Relaxed structures from a DFT study of RuO4 adsorbed on Ru/Si-terminated CsCl-type RuSi(110) precovered with 7.2 CH3 per nm²

They can include metastable forms and reference structures, such as a clean host or a free molecule. Learned potentials proposed many of the starting structures, and made any amorphous part.

A slab (C7H21O4Ru33Si32), relaxed in rev-vdW-DF2 with the first 32 atoms held:
97
Lattice="10.1525 0 0 -3.3842 9.5719 0 0 0 22.5" pbc="T T F"
Ru 0.846 1.196 6
Si 3.384 1.196 6
Ru 5.922 1.196 6
Si 8.46 1.196 6
Si 0 3.59 6
Ru 2.538 3.59 6
Si 5.076 3.59 6
Ru 7.614 3.59 6
Ru -0.846 5.982 6
Si 1.692 5.982 6
Ru 4.23 5.982 6
Si 6.768 5.982 6
Si -1.692 8.375 6
Ru 0.846 8.375 6
Si 3.384 8.375 6
Ru 5.922 8.375 6
Si 0 0 8.072
Ru 2.538 0 8.072
Si 5.076 0 8.072
Ru 7.614 0 8.072
Ru -0.846 2.393 8.072
Si 1.692 2.393 8.072
Ru 4.23 2.393 8.072
Si 6.768 2.393 8.072
Si -1.692 4.786 8.072
Ru 0.846 4.786 8.072
Si 3.384 4.786 8.072
Ru 5.922 4.786 8.072
Ru -2.538 7.179 8.072
Si 0 7.179 8.072
Ru 2.538 7.179 8.072
Si 5.076 7.179 8.072
Si 0.096 3.697 10.014
Ru -0.83 5.984 10.043
Ru 4.209 5.987 9.979
Ru 5.9 1.114 10.05
Ru 0.867 1.215 10.134
Ru 2.512 3.569 10.095
Ru 7.533 3.602 10.072
Ru 0.847 8.35 10.127
Ru 5.978 8.409 10.096
Si 8.372 1.142 10.187
Si 3.405 1.174 10.163
Si 5.076 3.56 10.202
Si 6.711 5.948 10.185
Si -1.686 8.338 10.17
Si 3.432 8.341 10.222
Si 1.735 5.956 10.254
Ru -0.878 2.588 11.832
Ru 5.551 4.978 12.109
Si -0.009 7.134 12.118
Si 1.984 2.256 12.199
Ru 4.329 2.446 12.173
Ru 7.649 6.993 12.201
Ru 2.637 7.116 12.152
Ru -0.803 9.535 12.154
Ru 4.282 9.554 12.176
Ru 0.727 4.848 12.318
Si -3.193 9.264 12.288
Si 7.873 4.477 12.482
Si 1.698 9.567 12.458
Si 3.183 4.752 13.006
Si 5.032 7.189 12.996
O 0.765 2.84 13.204
O 9.478 0.155 13.642
O 7.075 1.2 13.89
Ru 8.816 2.01 13.971
Si 6.002 2.571 13.975
O 7.395 3.71 14.004
H 2.233 7.496 14.066
C 1.913 8.588 14.136
C 2.409 0.395 14.318
C 0.348 5.243 14.411
C -2.347 7.026 14.377
H 1.495 0.926 14.615
H -0.728 5.186 14.595
H -1.288 7.096 14.633
H 0.945 8.535 14.646
H 3.272 0.985 14.652
H 7.402 6.104 14.813
H 0.733 6.179 14.833
H 7.291 7.894 14.796
H -0.971 8.992 14.814
H 2.675 9.043 14.777
H 0.83 4.395 14.906
C 3.254 4.569 14.906
C 4.883 7.324 14.909
H 2.856 3.587 15.206
H 4.301 4.623 15.219
H 3.843 7.19 15.222
H 5.234 8.3 15.265
H 2.699 5.349 15.442
H 5.479 6.543 15.397
C 5.606 2.532 15.828
H 4.609 2.126 16.047
H 6.356 1.881 16.304
H 5.683 3.527 16.288

A slab (C7H21O4Ru33Si32, net moment 1.4 μB), relaxed in rev-vdW-DF2 with the first 32 atoms held:
97
Lattice="10.1525 0 0 -3.3842 9.5719 0 0 0 22.5" pbc="T T F"
Ru 0.846 1.196 6
Si 3.384 1.196 6
Ru 5.922 1.196 6
Si 8.46 1.196 6
Si 0 3.59 6
Ru 2.538 3.59 6
Si 5.076 3.59 6
Ru 7.614 3.59 6
Ru -0.846 5.982 6
Si 1.692 5.982 6
Ru 4.23 5.982 6
Si 6.768 5.982 6
Si -1.692 8.375 6
Ru 0.846 8.375 6
Si 3.384 8.375 6
Ru 5.922 8.375 6
Si 0 0 8.072
Ru 2.538 0 8.072
Si 5.076 0 8.072
Ru 7.614 0 8.072
Ru -0.846 2.393 8.072
Si 1.692 2.393 8.072
Ru 4.23 2.393 8.072
Si 6.768 2.393 8.072
Si -1.692 4.786 8.072
Ru 0.846 4.786 8.072
Si 3.384 4.786 8.072
Ru 5.922 4.786 8.072
Ru -2.538 7.179 8.072
Si 0 7.179 8.072
Ru 2.538 7.179 8.072
Si 5.076 7.179 8.072
Si 8.369 1.038 10.043
Ru 5.933 1.21 10.045
Ru 2.563 3.599 10.032
Ru -0.87 6.005 9.998
Ru 0.857 8.382 10.009
Ru 7.512 3.628 10.056
Si 0.144 3.818 10.052
Ru 4.27 6.037 10.076
Ru 0.94 1.108 10.209
Si 3.399 1.137 10.192
Si 5.024 3.582 10.166
Si 6.79 5.945 10.205
Si 1.71 6.057 10.236
Si -1.624 8.318 10.245
Ru 5.951 8.357 10.202
Si 3.357 8.412 10.256
Ru -0.881 2.511 11.607
Ru 7.674 0.175 12.116
Ru 4.156 2.302 12.099
Ru 0.862 4.829 12.065
Ru 5.814 4.679 12.177
Ru 7.67 6.996 12.24
Ru 2.507 7.298 12.164
Si 6.587 2.43 12.26
Si -3.131 9.284 12.335
Ru -0.734 9.451 12.267
Si 1.686 2.265 12.431
Si 5.099 7.007 12.356
Si 3.329 4.636 12.702
Si -1.661 4.745 12.684
Si 1.665 9.54 12.94
Si 0.039 7.111 13.007
O 9.433 0.201 13.591
O 7.232 1.733 13.65
Ru 9.208 2.227 13.891
O 0.992 2.495 13.935
C 4.221 7.434 14.028
H 3.088 7.452 14.081
O -1.33 4.118 14.205
C 5.809 4.274 14.342
C 2.427 0.225 14.441
C 7.428 7.024 14.43
H 4.555 8.394 14.432
H 5.226 3.384 14.61
C 2.838 4.499 14.567
H 1.367 0.283 14.701
H 2.89 1.169 14.745
H 6.833 4.115 14.688
H 1.75 4.536 14.68
H 4.485 6.635 14.732
H 6.385 7.134 14.721
C 5.381 0.166 14.828
H -2.185 7.885 14.82
H 5.393 5.133 14.873
H 7.817 6.108 14.884
C 0.301 6.694 14.871
H 3.158 3.527 14.966
H 0.008 5.648 15.034
H -0.49 8.992 15.003
H 6.444 0.079 15.061
H 1.358 6.801 15.142
H 5.053 1.154 15.179
H 3.282 5.29 15.181
H 1.441 8.976 15.388
H -0.299 7.297 15.564

A slab (C7H21O4Ru33Si32, net moment 1.1 μB), relaxed in rev-vdW-DF2 with the first 32 atoms held:
97
Lattice="10.1525 0 0 -3.3842 9.5719 0 0 0 22.5" pbc="T T F"
Ru 0.846 1.196 6
Si 3.384 1.196 6
Ru 5.922 1.196 6
Si 8.46 1.196 6
Si 0 3.59 6
Ru 2.538 3.59 6
Si 5.076 3.59 6
Ru 7.614 3.59 6
Ru -0.846 5.982 6
Si 1.692 5.982 6
Ru 4.23 5.982 6
Si 6.768 5.982 6
Si -1.692 8.375 6
Ru 0.846 8.375 6
Si 3.384 8.375 6
Ru 5.922 8.375 6
Si 0 0 8.072
Ru 2.538 0 8.072
Si 5.076 0 8.072
Ru 7.614 0 8.072
Ru -0.846 2.393 8.072
Si 1.692 2.393 8.072
Ru 4.23 2.393 8.072
Si 6.768 2.393 8.072
Si -1.692 4.786 8.072
Ru 0.846 4.786 8.072
Si 3.384 4.786 8.072
Ru 5.922 4.786 8.072
Ru -2.538 7.179 8.072
Si 0 7.179 8.072
Ru 2.538 7.179 8.072
Si 5.076 7.179 8.072
Ru 5.912 1.147 10.027
Ru 4.178 5.986 10.007
Ru 5.962 8.367 10.034
Ru 0.897 1.209 10.074
Si 3.402 1.17 10.145
Ru 2.505 3.585 10.128
Ru 7.574 3.604 10.072
Si 0.057 3.666 10.067
Ru -0.826 5.992 10.061
Ru 0.833 8.354 10.083
Si 8.415 1.112 10.158
Si 5.09 3.602 10.208
Si 6.718 5.968 10.212
Si -1.736 8.349 10.235
Si 3.427 8.323 10.243
Si 1.709 5.962 10.298
Ru -0.847 2.412 11.902
Si 5.129 0.092 12.109
Si 2.013 2.223 12.142
Ru 5.591 4.989 12.13
Ru 4.334 9.507 12.128
Ru 4.386 2.451 12.159
Si -0.064 7.094 12.18
Ru -0.771 9.538 12.181
Ru 0.691 4.792 12.305
Ru 7.645 7.043 12.255
Ru 2.438 7.27 12.255
Si 7.955 4.431 12.449
Si 6.822 9.259 12.761
Si 3.18 4.947 12.966
Si 4.918 7.188 13.071
O 0.827 2.824 13.163
O 7.141 1.065 13.907
Si 6.083 2.455 13.941
O 7.439 3.608 13.936
Ru 8.871 1.906 14.117
O 9.923 0.287 14.297
C 2.692 0.38 14.34
C 0.23 5.06 14.417
C -2.235 6.986 14.428
C 2.028 7.814 14.357
H 0.992 8.123 14.525
H 3.724 0.603 14.632
H -0.83 4.882 14.619
H 2.047 1.203 14.67
H -1.177 7.074 14.68
H 2.69 8.625 14.684
C 3.259 4.47 14.815
H 0.515 6.021 14.846
H 7.546 6.025 14.803
H -1.03 9.039 14.837
H 2.92 3.43 14.939
H 0.812 4.258 14.878
H 7.383 7.798 14.924
H 2.222 6.926 14.961
C 4.98 7.18 14.988
H 4.298 4.534 15.152
H 5.34 8.155 15.343
H 5.656 6.403 15.364
H 3.994 7.007 15.42
H 2.646 5.11 15.464
C 5.652 2.476 15.787
H 4.634 2.125 16.001
H 5.775 3.479 16.219
H 6.361 1.799 16.289

A slab (C7H21O4Ru33Si32), relaxed in rev-vdW-DF2 with the first 32 atoms held:
97
Lattice="10.1525 0 0 -3.3842 9.5719 0 0 0 22.5" pbc="T T F"
Ru 0.846 1.196 6
Si 3.384 1.196 6
Ru 5.922 1.196 6
Si 8.46 1.196 6
Si 0 3.59 6
Ru 2.538 3.59 6
Si 5.076 3.59 6
Ru 7.614 3.59 6
Ru -0.846 5.982 6
Si 1.692 5.982 6
Ru 4.23 5.982 6
Si 6.768 5.982 6
Si -1.692 8.375 6
Ru 0.846 8.375 6
Si 3.384 8.375 6
Ru 5.922 8.375 6
Si 0 0 8.072
Ru 2.538 0 8.072
Si 5.076 0 8.072
Ru 7.614 0 8.072
Ru -0.846 2.393 8.072
Si 1.692 2.393 8.072
Ru 4.23 2.393 8.072
Si 6.768 2.393 8.072
Si -1.692 4.786 8.072
Ru 0.846 4.786 8.072
Si 3.384 4.786 8.072
Ru 5.922 4.786 8.072
Ru -2.538 7.179 8.072
Si 0 7.179 8.072
Ru 2.538 7.179 8.072
Si 5.076 7.179 8.072
Ru 2.529 3.595 10
Si 3.201 8.138 10.046
Ru 0.876 1.165 10.08
Si 8.692 1.487 10.102
Ru 7.635 3.613 10.092
Ru -0.792 6.01 10.06
Ru 4.234 5.998 10.055
Ru 0.822 8.418 10.095
Si 3.317 1.254 10.23
Ru 5.759 1.321 10.198
Si 4.996 3.635 10.166
Si 1.701 5.949 10.235
Si 6.814 5.945 10.15
Si -1.654 8.337 10.19
Ru 6.042 8.303 10.161
Si 0.06 3.627 10.309
Ru 7.591 0.034 11.4
Ru 5.87 4.782 12.077
Ru 2.581 7.24 12.132
Ru 9.298 2.396 12.227
Ru 4.079 2.525 12.25
Ru 1.016 4.767 12.193
Ru -2.482 7.027 12.182
Si 5.268 7.066 12.211
Ru -0.863 9.547 12.205
Si 4.849 0.187 12.343
Si 6.482 2.509 12.254
Si -3.189 9.376 12.281
Si -0.037 7.099 12.505
Si 8.368 4.715 12.82
Si 3.44 4.849 12.914
Si 1.645 2.371 13.005
O 9.569 0.573 13.534
O 7.478 2.068 13.51
O 4.316 7.522 13.499
Ru 7.577 0 13.61
O 2.205 9.008 13.625
C 0.564 6.455 14.235
H 0.918 5.39 14.264
C 7.165 7.172 14.343
C 4.675 2.416 14.401
C -0.802 9.427 14.399
H 1.386 7.071 14.616
H 6.616 8.088 14.596
H 5.111 1.444 14.662
H 5.403 3.187 14.676
C 8.276 4.35 14.718
H 6.56 6.325 14.685
H -0.35 8.496 14.74
H 3.197 0.666 14.785
C 3.566 5.206 14.804
H -1.813 9.502 14.807
C 1.217 2.528 14.877
H -0.276 6.484 14.94
H -2.045 7.184 14.895
H 3.784 2.576 15.008
H 8.858 3.462 14.979
H 7.23 4.148 14.99
H 0.365 1.875 15.107
H 0.931 3.563 15.107
H 4.616 5.168 15.128
H 3.188 6.201 15.053
H -1.539 5.199 15.32
H 3.009 4.449 15.37
H 2.04 2.244 15.546

A slab (C7H21O4Ru33Si32), relaxed in rev-vdW-DF2 with the first 32 atoms held:
97
Lattice="10.1525 0 0 -3.3842 9.5719 0 0 0 22.5" pbc="T T F"
Ru 0.846 1.196 6
Si 3.384 1.196 6
Ru 5.922 1.196 6
Si 8.46 1.196 6
Si 0 3.59 6
Ru 2.538 3.59 6
Si 5.076 3.59 6
Ru 7.614 3.59 6
Ru -0.846 5.982 6
Si 1.692 5.982 6
Ru 4.23 5.982 6
Si 6.768 5.982 6
Si -1.692 8.375 6
Ru 0.846 8.375 6
Si 3.384 8.375 6
Ru 5.922 8.375 6
Si 0 0 8.072
Ru 2.538 0 8.072
Si 5.076 0 8.072
Ru 7.614 0 8.072
Ru -0.846 2.393 8.072
Si 1.692 2.393 8.072
Ru 4.23 2.393 8.072
Si 6.768 2.393 8.072
Si -1.692 4.786 8.072
Ru 0.846 4.786 8.072
Si 3.384 4.786 8.072
Ru 5.922 4.786 8.072
Ru -2.538 7.179 8.072
Si 0 7.179 8.072
Ru 2.538 7.179 8.072
Si 5.076 7.179 8.072
Ru 5.912 1.145 10.027
Ru 4.18 5.988 10.005
Ru 5.966 8.369 10.041
Ru 0.893 1.213 10.074
Si 3.399 1.168 10.145
Ru 2.508 3.584 10.124
Ru 7.57 3.603 10.072
Si 0.061 3.668 10.065
Ru -0.824 5.99 10.06
Ru 0.833 8.353 10.085
Si 8.414 1.113 10.159
Si 5.087 3.597 10.204
Si 6.718 5.967 10.213
Si -1.735 8.347 10.235
Si 3.429 8.323 10.243
Si 1.712 5.962 10.295
Ru -0.857 2.425 11.902
Si 5.119 0.087 12.104
Si 2.007 2.219 12.14
Ru 5.581 4.985 12.128
Ru 4.33 9.507 12.132
Ru 4.378 2.447 12.158
Si -0.058 7.094 12.18
Ru -0.779 9.532 12.182
Ru 0.7 4.793 12.306
Ru 7.652 7.026 12.259
Ru 2.441 7.266 12.256
Si 7.932 4.421 12.459
Si 6.817 9.227 12.759
Si 3.178 4.938 12.977
Si 4.914 7.182 13.077
O 0.82 2.821 13.158
O 7.131 1.056 13.896
Si 6.067 2.443 13.945
O 7.416 3.601 13.944
Ru 8.862 1.898 14.099
O 9.906 0.274 14.283
C 2.675 0.37 14.342
C 0.241 5.052 14.418
C -2.235 6.969 14.433
C 2.027 7.811 14.358
H 0.99 8.12 14.524
H 3.709 0.579 14.636
H -0.817 4.857 14.615
H 2.041 1.203 14.667
H -1.177 7.058 14.685
H 2.687 8.624 14.684
C 3.266 4.473 14.828
H 7.547 6.008 14.808
H -1.061 9.035 14.841
H 0.831 4.257 14.882
H 0.511 6.015 14.852
H 7.382 7.781 14.929
H 2.928 3.433 14.959
H 2.221 6.924 14.963
C 4.98 7.174 14.993
H 4.308 4.537 15.158
H 5.346 8.146 15.35
H 5.651 6.391 15.366
H 3.993 7.005 15.427
H 2.66 5.115 15.479
C 5.635 2.444 15.79
H 4.615 2.095 15.998
H 5.759 3.443 16.231
H 6.34 1.76 16.287

A slab (C7H21O4Ru33Si32, net moment 1.2 μB), relaxed in rev-vdW-DF2 with the first 32 atoms held:
97
Lattice="10.1525 0 0 -3.3842 9.5719 0 0 0 22.5" pbc="T T F"
Ru 0.846 1.196 6
Si 3.384 1.196 6
Ru 5.922 1.196 6
Si 8.46 1.196 6
Si 0 3.59 6
Ru 2.538 3.59 6
Si 5.076 3.59 6
Ru 7.614 3.59 6
Ru -0.846 5.982 6
Si 1.692 5.982 6
Ru 4.23 5.982 6
Si 6.768 5.982 6
Si -1.692 8.375 6
Ru 0.846 8.375 6
Si 3.384 8.375 6
Ru 5.922 8.375 6
Si 0 0 8.072
Ru 2.538 0 8.072
Si 5.076 0 8.072
Ru 7.614 0 8.072
Ru -0.846 2.393 8.072
Si 1.692 2.393 8.072
Ru 4.23 2.393 8.072
Si 6.768 2.393 8.072
Si -1.692 4.786 8.072
Ru 0.846 4.786 8.072
Si 3.384 4.786 8.072
Ru 5.922 4.786 8.072
Ru -2.538 7.179 8.072
Si 0 7.179 8.072
Ru 2.538 7.179 8.072
Si 5.076 7.179 8.072
Ru 5.912 1.147 10.027
Ru 4.178 5.986 10.006
Ru 5.963 8.367 10.035
Ru 0.897 1.211 10.072
Si 3.401 1.169 10.145
Ru 2.505 3.586 10.128
Ru 7.574 3.604 10.071
Si 0.056 3.667 10.067
Ru -0.825 5.992 10.06
Ru 0.834 8.354 10.084
Si 8.416 1.112 10.159
Si 5.089 3.6 10.207
Si 6.718 5.968 10.213
Si 3.427 8.322 10.243
Si -1.737 8.35 10.236
Si 1.709 5.961 10.298
Ru -0.85 2.415 11.904
Si 5.126 0.09 12.106
Si 2.008 2.22 12.139
Ru 5.588 4.987 12.129
Ru 4.334 9.506 12.129
Ru 4.382 2.447 12.159
Si -0.063 7.097 12.179
Ru -0.774 9.535 12.182
Ru 0.687 4.793 12.306
Ru 7.646 7.039 12.258
Ru 2.439 7.268 12.257
Si 7.949 4.425 12.454
Si 6.816 9.25 12.77
Si 3.179 4.942 12.965
Si 4.919 7.188 13.072
O 0.825 2.823 13.161
O 7.134 1.061 13.909
Si 6.074 2.45 13.944
O 7.43 3.602 13.94
Ru 8.865 1.9 14.118
O 9.92 0.284 14.304
C 2.687 0.376 14.342
C 0.228 5.056 14.419
C -2.236 6.982 14.431
C 2.026 7.81 14.359
H 0.989 8.118 14.526
H 3.721 0.588 14.634
H -0.831 4.878 14.624
H 2.051 1.207 14.668
H -1.178 7.071 14.682
H 2.686 8.623 14.686
C 3.258 4.468 14.814
H 7.546 6.021 14.805
H -1.045 9.04 14.841
H 2.925 3.426 14.94
H 0.811 4.254 14.879
H 0.514 6.015 14.851
H 7.381 7.793 14.928
H 2.219 6.923 14.965
C 4.979 7.173 14.989
H 4.297 4.537 15.151
H 5.653 6.392 15.36
H 3.992 6.998 15.419
H 5.341 8.145 15.353
H 2.643 5.105 15.462
C 5.639 2.467 15.788
H 4.621 2.118 16
H 5.762 3.469 16.221
H 6.346 1.788 16.291

A slab (C7H21O4Ru33Si32, net moment 0.6 μB), relaxed in rev-vdW-DF2 with the first 32 atoms held:
97
Lattice="10.1525 0 0 -3.3842 9.5719 0 0 0 22.5" pbc="T T F"
Ru 0.846 1.196 6
Si 3.384 1.196 6
Ru 5.922 1.196 6
Si 8.46 1.196 6
Si 0 3.59 6
Ru 2.538 3.59 6
Si 5.076 3.59 6
Ru 7.614 3.59 6
Ru -0.846 5.982 6
Si 1.692 5.982 6
Ru 4.23 5.982 6
Si 6.768 5.982 6
Si -1.692 8.375 6
Ru 0.846 8.375 6
Si 3.384 8.375 6
Ru 5.922 8.375 6
Si 0 0 8.072
Ru 2.538 0 8.072
Si 5.076 0 8.072
Ru 7.614 0 8.072
Ru -0.846 2.393 8.072
Si 1.692 2.393 8.072
Ru 4.23 2.393 8.072
Si 6.768 2.393 8.072
Si -1.692 4.786 8.072
Ru 0.846 4.786 8.072
Si 3.384 4.786 8.072
Ru 5.922 4.786 8.072
Ru -2.538 7.179 8.072
Si 0 7.179 8.072
Ru 2.538 7.179 8.072
Si 5.076 7.179 8.072
Ru 5.883 1.165 10.027
Ru 4.187 5.956 9.997
Ru 5.96 8.359 10.009
Si 8.301 1.072 10.087
Ru 0.928 1.173 10.065
Ru 7.593 3.64 10.082
Si 0.064 3.766 10.069
Ru -0.836 6.032 10.061
Ru 0.842 8.381 10.11
Si 3.397 1.204 10.174
Ru 2.479 3.611 10.189
Si 5.11 3.584 10.242
Si 6.724 5.992 10.168
Si 3.419 8.319 10.201
Si -1.721 8.393 10.216
Si 1.709 5.987 10.282
Ru -0.785 2.301 11.68
Ru 5.722 4.994 12.103
Si -0.021 7.214 12.137
Ru 4.352 9.491 12.071
Ru 2.592 0.051 12.187
Si 1.937 2.312 12.241
Ru 4.384 2.439 12.203
Ru -2.52 7.128 12.215
Ru 2.615 7.161 12.16
Si 8.172 4.579 12.348
Ru 0.639 4.894 12.329
Si 5.063 0.014 12.509
Si 6.815 9.366 12.703
Si 3.329 4.875 12.845
Si 5.066 7.212 12.993
O 0.929 2.983 13.4
O 7.35 1.239 13.763
Si 6.278 2.584 13.81
O 7.628 3.763 13.814
Ru 9.119 2.108 13.943
H 2.35 7.549 14.088
O 9.955 0.405 14.248
C 2.009 8.633 14.17
C 2.674 0.525 14.358
C 0.296 5.38 14.423
C -2.324 7.128 14.391
H -1.266 7.254 14.623
H 3.644 0.939 14.659
H 1.89 1.211 14.687
C 3.308 4.488 14.725
H -0.758 5.298 14.694
H 2.81 9.113 14.743
H 7.488 6.155 14.767
H 0.688 6.341 14.778
H 1.086 8.559 14.754
H 2.919 3.483 14.94
H 0.845 4.564 14.896
C 4.901 7.29 14.912
H 7.281 7.927 14.893
H -0.871 9.136 14.859
H 4.336 4.554 15.093
H 3.874 7.084 15.229
H 2.702 5.222 15.272
H 5.185 8.289 15.274
H 5.548 6.548 15.397
C 5.864 2.65 15.661
H 4.878 2.239 15.916
H 5.927 3.673 16.055
H 6.632 2.044 16.169

A slab (C7H21Ru32Si32), relaxed in rev-vdW-DF2 with the first 32 atoms held:
92
Lattice="10.1525 0 0 -3.3842 9.5719 0 0 0 22.5" pbc="T T F"
Ru 0.846 1.196 6
Si 3.384 1.196 6
Ru 5.922 1.196 6
Si 8.46 1.196 6
Si 0 3.59 6
Ru 2.538 3.59 6
Si 5.076 3.59 6
Ru 7.614 3.59 6
Ru -0.846 5.982 6
Si 1.692 5.982 6
Ru 4.23 5.982 6
Si 6.768 5.982 6
Si -1.692 8.375 6
Ru 0.846 8.375 6
Si 3.384 8.375 6
Ru 5.922 8.375 6
Si 0 0 8.072
Ru 2.538 0 8.072
Si 5.076 0 8.072
Ru 7.614 0 8.072
Ru -0.846 2.393 8.072
Si 1.692 2.393 8.072
Ru 4.23 2.393 8.072
Si 6.768 2.393 8.072
Si -1.692 4.786 8.072
Ru 0.846 4.786 8.072
Si 3.384 4.786 8.072
Ru 5.922 4.786 8.072
Ru -2.538 7.179 8.072
Si 0 7.179 8.072
Ru 2.538 7.179 8.072
Si 5.076 7.179 8.072
Ru 5.914 1.194 9.992
Ru 7.636 3.619 10.027
Ru 0.875 1.18 10.084
Ru 2.533 3.619 10.129
Ru -0.843 5.981 10.114
Ru 5.948 8.341 10.121
Ru 0.791 8.363 10.064
Si 3.442 1.177 10.243
Si 8.424 1.225 10.184
Si -0.019 3.588 10.159
Si 5.111 3.555 10.163
Si 1.673 6.029 10.223
Ru 4.215 5.997 10.168
Si 6.788 5.964 10.194
Si -1.672 8.385 10.243
Si 3.352 8.42 10.179
Ru 7.539 0.085 12.096
Ru 4.379 2.348 12.123
Ru -0.834 2.404 12.095
Ru 5.98 4.666 12.093
Ru 2.497 7.335 12.142
Si 1.698 2.436 12.151
Si 8.413 4.74 12.203
Ru 0.816 4.797 12.223
Si 3.262 4.851 12.222
Ru -2.521 7.138 12.228
Si 0.062 7.303 12.223
Si 6.726 9.57 12.159
Ru 2.496 0.093 12.257
Si 5.188 7.123 12.26
Si 6.859 2.352 12.925
Si 5.037 0.082 12.997
C 4.149 4.255 13.857
C 4.304 7.451 13.97
H 4.113 3.143 14.062
H 5.206 4.575 14.08
H 3.189 7.291 14.094
H 4.51 8.469 14.344
C 2.11 0.433 14.4
C 0.842 4.842 14.415
C 7.538 7.009 14.405
H 1.046 0.587 14.63
H 3.547 4.688 14.676
H 6.985 6.118 14.737
H 4.755 6.745 14.686
H 2.664 1.302 14.778
C 7.057 2.58 14.833
H 1.152 3.879 14.841
H -0.162 5.078 14.794
H 1.53 5.63 14.756
H -1.592 6.943 14.803
H 7.059 7.903 14.825
H -0.932 9.106 14.925
C 1.779 9.478 14.91
H 7.635 3.497 15.03
H 1.272 8.553 15.228
H 7.617 1.734 15.261
H 2.82 9.434 15.255
H 4.677 0.748 15.422
H 6.096 2.655 15.366
